First-principles data

cubic ZnTe, N substitutional on Te / r²SCAN+rVV10 with HSE06 band edges / (−1/0) CTL above the VBM: 0.07 eV / (−1/0) CTL below the CBM: 2.25 eV
α-AlF3, Fe interstitial defect / HSE06 hybrid DFT / (+2/+3) CTL above the VBM: 1.56 eV / (+2/+3) CTL below the CBM: 8.96 eV / (+1/+2) CTL above the VBM: 6.20 eV / (+1/+2) CTL below the CBM: 4.33 eV / (−1/+1) CTL above the VBM: 9.04 eV / (−1/+1) CTL below the CBM: 1.48 eV
Ba4SeS3 (space group Cmmm), vanadium substitutional on Ba, Wyckoff 4j, x = 0, y = 0.25, z = 0.5 / HSE06 hybrid DFT / (+1/+2) CTL above the VBM: 0.66 eV / (+1/+2) CTL below the CBM: 2.33 eV / (0/+1) CTL above the VBM: 1.64 eV / (0/+1) CTL below the CBM: 1.35 eV
MoO3 (space group P63/m), interstitial Li / DD-RSH-CAM (remark: further charges may be stable) / (0/+1) CTL above the VBM: 4.87 eV / (0/+1) CTL below the CBM: 1.15 eV
Y4Ga2O9 (space group P2_1/c), native O interstitial / HSE06 hybrid DFT / (+2/+3) CTL above the VBM: 0.06 eV / (+2/+3) CTL below the CBM: 5.27 eV / (+1/+2) CTL above the VBM: 0.23 eV / (+1/+2) CTL below the CBM: 5.11 eV / (0/+1) CTL above the VBM: 0.82 eV / (0/+1) CTL below the CBM: 4.51 eV
NaCl-type BaSe, As substitutional on Se / HSE06 hybrid DFT / (+1/+3) CTL above the VBM: 0.47 eV / (+1/+3) CTL below the CBM: 2.34 eV / (0/+1) CTL above the VBM: 0.55 eV / (0/+1) CTL below the CBM: 2.25 eV / (−1/0) CTL above the VBM: 1.40 eV / (−1/0) CTL below the CBM: 1.41 eV
KMgP3O9 (space group P-6c2), Mg on K's site / DD-RSH-CAM / (0/+1) CTL above the VBM: 7.11 eV / (0/+1) CTL below the CBM: 3.02 eV / (−1/0) CTL above the VBM: 8.20 eV / (−1/0) CTL below the CBM: 1.93 eV
LuBi(BO3)2 (space group R-3), Pb substitutional on Bi / r²SCAN with HSE06 band edges / (−1/0) CTL above the VBM: 1.49 eV / (−1/0) CTL below the CBM: 3.76 eV
beta-Si3N4, Al–Si defect pair (Al_Si–Si_N) / PBE0 / (0/+2) CTL above the VBM: 2.18 eV / (−2/0) CTL above the VBM: 4.10 eV
Aurivillius-phase SrBi2Nb2O9 (space group Cmc2_1), N substitutional on O, Wyckoff site 8b, x = 0.08, y = 0.48, z = 0.2 / DD-RSH-CAM (remark: further charges may be stable) / (+2/+3) CTL above the VBM: 1.81 eV / (+2/+3) CTL below the CBM: 2.53 eV / (−1/+2) CTL above the VBM: 2.00 eV / (−1/+2) CTL below the CBM: 2.34 eV
AuOF (space group R-3), N substitutional on O / HSE06 hybrid DFT / (−1/0) CTL above the VBM: 2.68 eV / (−1/0) CTL below the CBM: 0.55 eV
n = 2 Ruddlesden–Popper Sr3Ti2O7, F substitutional on O, crystallographic site 4e, x/a = 0, y/b = 0, z/c = 0.31 / HSE06 hybrid DFT / (0/+1) CTL above the VBM: 3.46 eV / (0/+1) CTL below the CBM: 0.00 eV
Zn3(AsO4)2 (space group P2_1/c), Li substitutional on Zn, crystallographic site 4e, x/a = 0.02, y/b = 0.14, z/c = 0.61 / r²SCAN with HSE06 band edges (remark: further charges may be stable) / (−1/0) CTL above the VBM: 1.02 eV / (−1/0) CTL below the CBM: 3.36 eV
α-quartz SiO2, Ga–Na defect pair (Ga_Si–Na_i) / PBE0 (remark: the host may rearrange around Ga_Si–Na_i(-2); Ga_Si–Na_i(-2) may not be converged; some electrons of Ga_Si–Na_i(-2) may be the host's own) / (−2/0) CTL above the VBM: 7.53 eV
perovskite SrHfS3 (space group Pnma), antisite Hf on the Sr sublattice / r²SCAN with HSE06 band edges (remark: further charges may be stable) / (0/+2) CTL above the VBM: 2.29 eV / (0/+2) CTL below the CBM: 0.04 eV
SrCa2BiN (space group P4/mmm), missing Sr atom / HSE06 hybrid DFT (remark: further charges may be stable) / (−1/0) CTL above the VBM: 0.00 eV / (−1/0) CTL below the CBM: 0.83 eV / (−2/−1) CTL above the VBM: 0.02 eV / (−2/−1) CTL below the CBM: 0.81 eV
SrLaGaO4 (space group I4mm), Si substitutional on Ga / HSE06 hybrid DFT (remark: further charges may be stable) / (0/+1) CTL above the VBM: 4.77 eV / (0/+1) CTL below the CBM: 0.01 eV
α-Al2O3 (space group R-3c), Ge substitutional on Al / PBE0 (remark: some electrons of Ge_Al(-3) may be the host's own) / (−3/−1) CTL above the VBM: 8.18 eV
Na3SbO3 (space group I-43m), O vacancy / HSE06 hybrid DFT (remark: further charges may be stable) / (+1/+2) CTL above the VBM: 0.54 eV / (+1/+2) CTL below the CBM: 3.54 eV / (0/+1) CTL above the VBM: 1.85 eV / (0/+1) CTL below the CBM: 2.23 eV
Mg5Se4S (space group Immm), native Se interstitial / r²SCAN with HSE06 band edges / (+1/+2) CTL above the VBM: 0.02 eV / (+1/+2) CTL below the CBM: 2.68 eV / (0/+1) CTL above the VBM: 0.34 eV / (0/+1) CTL below the CBM: 2.35 eV
NASICON-type BaZr4(PO4)6, Tm substitutional on Ba / HSE06 hybrid DFT (remark: 4f levels left out) / (0/+1) CTL above the VBM: 5.55 eV / (0/+1) CTL below the CBM: 0.88 eV / (−1/0) CTL above the VBM: 6.04 eV / (−1/0) CTL below the CBM: 0.38 eV
monoclinic ZnSiO3 pyroxene, N substitutional on O, Wyckoff position 8f (0.14, 0.47, 0.47) / r²SCAN with HSE06 band edges / (0/+1) CTL above the VBM: 1.15 eV / (0/+1) CTL below the CBM: 4.40 eV / (−1/0) CTL above the VBM: 2.36 eV / (−1/0) CTL below the CBM: 3.19 eV
Ba3(BO3)P (space group P63/mmc), C on P's site / HSE06 hybrid DFT / (+1/+2) CTL above the VBM: 0.13 eV / (+1/+2) CTL below the CBM: 2.14 eV / (0/+1) CTL above the VBM: 0.80 eV / (0/+1) CTL below the CBM: 1.47 eV / (−1/0) CTL above the VBM: 1.38 eV / (−1/0) CTL below the CBM: 0.89 eV
hexagonal GaN, Be substitutional on Ga / r²SCAN with HSE06 band edges / (−1/0) CTL above the VBM: 0.14 eV / (−1/0) CTL below the CBM: 3.06 eV [experiment: GaN (P63mc): defect level above the valence band 250 meV (for Be, acceptor, optical, approximate, photoluminescence); GaN (wurtzite, P63mc): defect level above the valence band 200 meV (for Be, acceptor, approximate, photoluminescence)]